First-principles data

Calculations on a Se dopant on a Cl site in AuClI<sub>2</sub>Rb<sub>4</sub> [P2/m] (1 in every 4 substituted) with DFT-PBEsol yield a M<sub>tot</sub> per cell of 1 Bohr magnetons and a max. atomic spin moment m<sub>s</sub> of 0.805 Bohr magnetons.